- H$_2$O adsorbed on the Si-terminated NbSi$_2$(10$\bar{1}$2) surface: r2SCAN+rVV10//rev-vdW-DF2 (remark: the same calculation in rev-vdW-DF2 missed its lab check) ΔE$_{ads}$ (negative for stable adsorption) -0.55 eV
- SiH3(NMe2) adsorbed on bare GaAs(110), not dissociated, surface concentration 0.74E14 cm-2: RPBE-D3//r2SCAN+rVV10 (remark: the same calculation in r2SCAN+rVV10 missed its lab check) binding energy to the surface (negative if bound) -0.65 eV
- CO/a-SiO$_2$ with 4.1 surface OH groups per nm², not dissociated, surface concentration 0.69E14 cm-2: ωB97M-V//r2SCAN+rVV10 (remark: the same calculation in r2SCAN+rVV10 missed its lab check; one small patch, and a learned potential made the glass; the surface is metastable, as it has a lower form) binding energy to the surface (negative if bound) -0.31 eV
- Si(OEt)4 adsorbed on 4H-SiC(0001), with one H on each top Si atom, not dissociated, surface concentration 0.64E14 cm-2: HSE06-D3//r2SCAN+rVV10 (remark: not checked against measurements) binding energy to the surface (negative if bound) -0.73 eV
- CH2F2 adsorbed on amorphous HfO2 with 6.7 OH per nm², coverage 0.84 per nm², intact: RPBE-D3//r2SCAN+rVV10 (remark: not checked against measurements; one small patch, and a learned potential made the glass) binding energy to the surface (negative if bound) -0.39 eV
- SiH$_3$N(CH$_3$)$_2$ adsorbed on the Si-terminated C54 TiSi$_2$(111) surface: optB88-vdW//rev-vdW-DF2 (remark: the same calculation in rev-vdW-DF2 missed its lab check; some starts fell apart, so it may be short-lived) ΔE$_{ads}$ (negative for stable adsorption) -0.96 eV, ΔE$_f$ [CH$_4$(g)/NH$_3$(g)/SiH$_4$(g)/H$_2$(g) reference] 0.62 eV
- CH$_3$F adsorbed on the Al-terminated RuAl(100) surface: RPBE//rev-vdW-DF2 (remark: the same calculation in rev-vdW-DF2 missed its lab check) ΔE$_{ads}$ (negative for stable adsorption) 0.04 eV, formation energy E$_f$ with respect to gaseous CH$_4$, HF and H$_2$ 1.25 eV
- InMe3 adsorbed on a free monolayer of WSe2, not dissociated, surface concentration 0.66E14 cm-2: ωB97M-V//r2SCAN+rVV10 (remark: not checked against measurements) binding energy to the surface (negative if bound) -0.64 eV
- CH$_3$/β-Si$_3$N$_4$(0001) adsorption system with site densities of 6.0 per nm² for NH$_2$ and 6.0 per nm² for NH, not dissociated, surface concentration 0.67E14 cm-2: r2SCAN+rVV10 (remark: not checked against measurements) binding energy to the surface (negative if bound) -0.15 eV
- BuSH adsorbed on bare anatase TiO2(101), not dissociated, surface concentration 0.86E14 cm-2: r2SCAN+rVV10 (remark: not checked against measurements) binding energy to the surface (negative if bound) -1.18 eV
- CH3C(CH2)OH adsorbed on Si-terminated CoSi2(111): optB88-vdW//rev-vdW-DF2 (remark: the same calculation in rev-vdW-DF2 missed its lab check) ΔE$_{ads}$ (negative for stable adsorption) -0.81 eV, formation energy E$_f$ with respect to gaseous CH$_4$, H$_2$O and H$_2$ 2.50 eV
- Ru(η5-C5H5)2 adsorbed on clean Ir(111), not dissociated, surface concentration 0.98E14 cm-2: rev-vdW-DF2 (remark: the same calculation in r2SCAN+rVV10 missed its lab check; partly dissociated, with a bond stretched by over 18%; at best metastable, as a reacted form is lower in r2SCAN+rVV10) binding energy to the surface (negative if bound) -1.32 eV
- N$_2$O adsorbate on a bare silicon (100) substrate, p(2×2) buckled-dimer surface, not dissociated, surface concentration 0.85E14 cm-2: r2SCAN+rVV10 (remark: this method missed its lab check; at best metastable, as a reacted form is lower in r2SCAN+rVV10) binding energy to the surface (negative if bound) -1.09 eV
- Rh(EtCp)(cod) adsorbed on Rh(111) precovered with 1.3 (EtCp) per nm², 1.57 nm² cell, cod: 1,5-cyclooctadiene: RPBE//rev-vdW-DF2 (remark: the same calculation in rev-vdW-DF2 missed its lab check on clean surfaces) ΔE$_{ads}$ (negative for stable adsorption) 0.51 eV, adsorption energy difference from the bare surface (positive if weaker) 0.14 eV
- BiMe3 adsorbed on bare Cu(111), not dissociated, surface concentration 1.14E14 cm-2: rev-vdW-DF2 (remark: the same calculation in r2SCAN+rVV10 missed its lab check) binding energy to the surface (negative if bound) -0.92 eV
- Al(C$_2$H$_5$)$_2$I on Al-terminated γ-TiAl(110): r2SCAN+rVV10//rev-vdW-DF2 (remark: the same calculation in rev-vdW-DF2 missed its lab check; some starts fell apart, so it may be short-lived; the slab's lower magnetic state isn't used) ΔE$_{ads}$ (negative for stable adsorption) -1.63 eV, formation energy relative to Al(s), CH$_4$(g), HI(g) and H$_2$(g) 0.47 eV
- C2H2 adsorbed on Si-terminated Mo3Si(110): optB88-vdW//rev-vdW-DF2 (remark: the same calculation in rev-vdW-DF2 missed its lab check) ΔE$_{ads}$ (negative for stable adsorption) -2.20 eV, formation energy with CH$_4$(g) and H$_2$(g) as reference states 2.23 eV
- adsorption structure of NH$_3$ on bare, non-hydroxylated β-Mo$_2$N(001), not dissociated, surface concentration 0.69E14 cm-2: rev-vdW-DF2 (remark: the same calculation in r2SCAN+rVV10 missed its lab check; the surface is metastable, as it has a lower form) binding energy to the surface (negative if bound) -1.24 eV
- AlEt3 adsorbed on amorphous Al2O3 with 7.2 OH per nm², not dissociated, surface concentration 0.90E14 cm-2: rev-vdW-DF2//r2SCAN+rVV10 (remark: not checked against measurements; one small patch, and a learned potential made the glass; counts from the monomer, though the vapour can be largely dimers; the surface is metastable, as it has a lower form) binding energy to the surface (negative if bound) -1.76 eV
- HexSH adsorbed on Mo(110), with half a layer of O in threefold hollows (2×1), not dissociated, surface concentration 0.89E14 cm-2: vdW-DF2 (remark: not checked against measurements; at best metastable, as a reacted form is lower in r2SCAN+rVV10) binding energy to the surface (negative if bound) -1.02 eV
- PCl$_3$(ads) on bare monoclinic-phase ZrO$_2$($\bar{1}$11), not dissociated, surface concentration 0.75E14 cm-2: rev-vdW-DF2//r2SCAN+rVV10 (remark: not checked against measurements; at best metastable, as a reacted form is lower in r2SCAN+rVV10) binding energy to the surface (negative if bound) -0.86 eV
- MoO$_2$Br adspecies on the Si termination of tetragonal MoSi$_2$(112): optB88-vdW//rev-vdW-DF2 (remark: the same calculation in rev-vdW-DF2 missed its lab check; the surface itself rearranges) ΔE$_{ads}$ (negative for stable adsorption) -4.85 eV, formation energy relative to Mo(s), HBr(g), H$_2$O(g) and H$_2$(g) -3.45 eV
- SiClI$_3$ adsorbed on Ru/Si-terminated CsCl-type RuSi(110): rev-vdW-DF2 (remark: this method missed its lab check; some starts fell apart, so it may be short-lived) ΔE$_{ads}$ (negative for stable adsorption) -1.23 eV, ΔE$_f$ [HCl(g)/SiH$_4$(g)/HI(g)/H$_2$(g) reference] -3.98 eV
- TiCl$_4$ on the bare (110) surface of rutile SnO$_2$, not dissociated, surface concentration 0.78E14 cm-2: ωB97M-V//r2SCAN+rVV10 (remark: not checked against measurements; partly dissociated, with a bond stretched by over 18%; depends on the slab's thickness; at best metastable, as a reacted form is lower in r2SCAN+rVV10) binding energy to the surface (negative if bound) -2.23 eV
- EtSH adsorbed on amorphous InGaZnO4 with 6.9 OH per nm², coverage 0.86 per nm², intact: RPBE-D3//r2SCAN+rVV10 (remark: not checked against measurements; one small patch, and a learned potential made the glass; the surface is metastable, as it has a lower form) binding energy to the surface (negative if bound) -0.63 eV
- HNMe2 adsorbed on TiN(111), with a full layer of O in the places of the next N, and H on one O in three, coverage 1.08 per nm², intact: rev-vdW-DF2 (remark: not checked against measurements; an idealized termination; at best metastable, as a reacted form is lower in r2SCAN+rVV10) binding energy to the surface (negative if bound) -0.95 eV
- AlCl3 adsorbed on hydroxylated tetragonal SrTiO3(001), SrO-ended, with 3.3 OH that bridge two Sr and 3.3 lattice OH per nm², coverage 0.83 per nm², intact: rev-vdW-DF2//r2SCAN+rVV10 (remark: not checked against measurements; the real surface's reconstruction is left out; counts from the monomer, though the vapour can be largely dimers; the surface is metastable, as it has a lower form) binding energy to the surface (negative if bound) -3.80 eV
- HNMe2 adsorbed on bare bixbyite Y2O3(111), coverage 0.52 per nm², intact: rev-vdW-DF2//r2SCAN+rVV10 binding energy to the surface (negative if bound) -1.13 eV
- NiF2 adsorbed on Ni-terminated δ-Ni2Si(100) (axes b < a < c): optB88-vdW//rev-vdW-DF2 (remark: the same calculation in rev-vdW-DF2 missed its lab check; a pose with a barely broken bond is lower; some starts fell apart, so it may be short-lived) ΔE$_{ads}$ (negative for stable adsorption) -2.86 eV, formation energy referenced to solid Ni and gas-phase HF and H$_2$ -0.49 eV
- SiMe3(OH) adsorbed on Ru(0001), with a full layer of H in fcc hollows, coverage 0.99 per nm², intact: vdW-DF2 (remark: not checked against measurements) binding energy to the surface (negative if bound) -0.37 eV
- SiCl4 adsorbed on hydroxylated β-Ga2O3(010), with 5.8 terminal OH and 5.8 bridging OH per nm², coverage 0.73 per nm², intact: RPA+rSE@PBEsol//r2SCAN+rVV10 (remark: not checked against measurements; at best metastable, as a reacted form is lower in r2SCAN+rVV10; a bond of the surface opens) binding energy to the surface (negative if bound) -1.09 eV
- PH$_3$ on clean α-MoO$_3$(010), not dissociated, surface concentration 0.77E14 cm-2: r2SCAN+rVV10 (remark: not checked against measurements) binding energy to the surface (negative if bound) -0.92 eV